Na8Tl2Cl7FBr2 (Pm) by LDA (remark: doubtful: it includes the strain energy of another functional's geometry) -> alloy formation enthalpy from the R-3m parent compounds Na4TlCl4Br and Na4TlF4Br 8.642 meV atom⁻¹